## BaSrF<sub>4</sub> (P4/nmm), (2,2) superlattice
PET-MAD-S 1.6+D3(BJ) (machine-learned potential) results
bulk elastic modulus: 68 GPa

## BaAsP (P6/mmm), (1,1) superlattice
DFT (LDA) results
electronic density of states near the Fermi level (within about 0.4 eV): 0.453 states/eV per atom